Li4ZnN2 in R-3m, rhombohedral, (11-20) face, 7.2 Å slab
functional: HSEsol
theoretical band gap: 2.29 eV

Pb3Sn3S4Se2 in P-1, triclinic, Ga on the Sn site (next to 3 S and 3 Se), 1/9 substitution
functional: rSCAN
remark: doubtful: the cells may differ in a second way, such as a distortion that only some of them made, so their differences needn't come from the stated change
theoretical widest gap near the Fermi level: 0.232 eV